r2SCAN+rVV10 gives orthorhombic Ca3SiO(100) on top of tetragonal AlGaAs2(100) [zincblende (110)] a work of separation of 1.33 J/m², a shortest distance across of 2.31 Å and an interface dipole of -2.42 eV.

r2SCAN+rVV10 gives tetragonal scandium vanadate (100) on top of fluorite thorium dioxide (111) a work of separation of 0.477 J/m², a shortest distance across of 2.68 Å and an interface dipole of -0.219 eV.